tetragonal Fe₂Mn₂BAs₂ (#87) was studied in r2SCAN, where its shear modulus equals 70 GPa and its modulus of elasticity in tension equals 176 GPa.
Within r2SCAN, cubic Nb₃Zr₃Hf₂N₈ (#229) is found to have an incompressibility of 289 GPa.